DFT results

hexagonal TiAs in P6₃/mmc
functional: derived from the RPA on formation and cohesion (on PBEsol's orbitals)
RPA-calculated compound formation energy ΔE_f per As: -1.95 eV